Ag5Cu3 in P2/m was studied in r2SCAN+rVV10, where its volume equals 15 Å³/atom.